Crystal, Case, Theory, Remark, Result
clean GaAs(110), "surface As atom (bonded to 3 Ga, and to Ti of the adsorbate; 0.4 Å below the adsorbate-free surface's top heavy atom) beside intact adsorbed TiCl4, adsorbed at a surface density of 0.74 × 10¹⁴ per cm²", HSE06 ΔSCF on r2SCAN+rVV10 geometries, "its lab check passed, but had no case like this", core-level As 3d5/2 binding-energy shift (relative to the substrate's own line) 0.21 eV
Co adatom on pseudomorphic 2 ML Ru/Ir(111), -, PBEsol, the same calculation in r2SCAN+rVV10 missed its lab check on metal adatoms; the added element's arrangement is assumed, adsorption energy from the free atom (negative if bound) -4.853 eV
amorphous In2O3, "reaction In-O + CH3OH → In-OCH3 + H-O of one molecule with one In-O bond, at one 2.12 Å bond picked for a low product, with the attacked In bonded to 6 O, and the leaving O to 4 In at angles of 94°, 94° and 115° to the bond", PBE0-D3(BJ) on r2SCAN+rVV10 geometries, a learned potential made the glass, theoretical gap of the cell at Γ (before the molecule comes) 2.91 eV
amorphous Si3N4 with 4.3 NH2 and 4.3 NH per nm², "etch step (*N)2(*NH)SiF + HF(g) + H2O(g) → (*N)(*NH)SiF2 + *NH + H2O(g) (HF breaking the Si-N back bond (to *N), with H2O as the proton's relay), at the Si that starts bonded to F at 1.61, N at 1.70, N at 1.78 and N at 1.82 Å, whose 1.78 Å bond breaks, 1.16 nm² cell", transition-state theory on HSE06-D3(BJ)//r2SCAN+rVV10, "r2SCAN+rVV10 missed its lab check on barriers; a lower path may exist; its edge-sharing tetrahedra may be unusually reactive; one patch of a glass that a learned potential made; one site of one small amorphous model; the surface is metastable, as it has a lower form", "log10 of the rate constant of crossing the barrier in s⁻¹ (from the adsorbed state, 25 °C) -19.9; log10 of the rate constant of crossing the barrier in s⁻¹ (from the adsorbed state, 250 °C) -6.1; log10 of the rate constant of crossing the barrier in s⁻¹ (from the adsorbed state, 600 °C) 1.3"
one HF molecule on free-standing graphene with a four-atom hole (one C and its three neighbours), at the physisorption minimum, RPBE-D3(0) on r2SCAN+rVV10 geometries, -, net spin moment 0.01 μB
bare rutile TiO2(110), "ordered monolayer of the carboxylic acid C8H8O2 (R-COOH → RCOO* + H*, R = benzyl, H* on a surface anion), coverage 3.49 molecules nm⁻², 2 per surface cell", rev-vdW-DF2, this kind of calculation missed its lab check; sensitive to the slab's thickness; such changes were mostly too negative, "change in work function on coating (the step in the vacuum level, with no band bending) -1.01 eV"
gaseous InCl3(thf), name: trichloro(tetrahydrofuran)indium, G0W0@ωB97X-D3(BJ)//ωB97X-D3(BJ), -, "binding energy of occupied level 1 (counted from the highest, with levels of like energy grouped) 11.3 eV"
reaction Mo(PhEt)2* → Mo(PhEt)* + PhEt* on Mo(110) precovered with 4.6 NH per nm², "1.75 nm² cell, PhEt: ethylbenzene", harmonic transition-state theory on optB88-vdW//rev-vdW-DF2, "the same calculation in rev-vdW-DF2 missed its lab check on clean surfaces' barriers; the path may rise further; any barrier to entering the layer is left out; only an estimate, as no saddle converged; may be too fast, as any rise to the separated fragments isn't counted", "log10 of the reaction probability per collision from the gas (300 °C, if the layer doesn't block it) -3.5"